Calculated properties

PET-MAD-S 1.6 (machine-learned potential) predicts that GaInCuAgSe2Te2 in C2 has a cell volume per atom of 28 Å3/atom.